{"formula": "CuPdZr", "sg": "I4mm", "xc": "optPBE-vdW", "density of electronic states g(E) within roughly 0.2 eV on either side of the Fermi level [states/eV per atom]": 0.531, "average Fermi velocity [10⁵ m/s]": 4.061}
{"formula": "Hf2SnS4Se2", "sg": "P3m1", "xc": "HSE06+D3(BJ)", "ΔH_f [eV/atom]": -1.37}
{"formula": "CuPt5Ag2", "sg": "I4/mmm", "xc": "r2SCAN meta-GGA", "remark": "doubtful: the k-mesh, or the interpolation on it, may be too coarse", "density of electronic states g(E) within roughly 0.2 eV on either side of the Fermi level [states/eV per atom]": 0.633}
{"formula": "TiSiC2", "sg": "P3m1", "case": "at 12 GPa", "xc": "HSE06 hybrid DFT", "calculated band gap [eV]": 1.68}
{"formula": "Tl2SiSe3", "sg": "P-1", "case": "-2.4% biaxial strain in the (001) plane, other dimensions held", "xc": "HSE06 hybrid DFT", "lowest zone-center optical phonon frequency (negative if imaginary) [cm⁻¹]": 24.44}
{"formula": "Pb2TlRbCl6", "sg": "R3", "xc": "PET-MAD-S 1.6 (machine-learned potential)", "atomic volume [Å3/atom]": 34.3}
{"formula": "SnHfS2Se2", "sg": "Cm", "xc": "rVV10", "ΔH_f [eV/atom]": -0.89}
{"formula": "hafnium zirconate", "sg": "I-4m2", "case": "under biaxial strain of -1.5% in the (001) plane", "xc": "vdW-DF-C09", "strain energy E_s [meV per atom]": 5.606, "mean in-plane stress σ_∥ (positive = tensile) [GPa]": -4.133}
{"formula": "nickel metasilicate", "sg": "R-3", "case": "constrained to the NiGeO3 lattice", "xc": "HSE06 hybrid DFT", "lowest zone-center optical phonon frequency (negative if imaginary) [cm⁻¹]": 157.9}
{"formula": "HgCaF4", "sg": "P4/mmm", "xc": "DFT (PBEsol)", "Debye temperature from elastic wave velocities [K]": 290.4}
{"formula": "GaAg2Sr", "sg": "R-3m", "case": "uniaxially strained by -1.6% along [1-100]", "xc": "DFT (PBEsol)", "atomic volume [Å3/atom]": 23.5}
{"formula": "AlIrTaLi", "sg": "F-43m", "xc": "r2SCAN meta-GGA", "hole effective mass m_h* harmonically averaged over directions [m_0]": 0.295}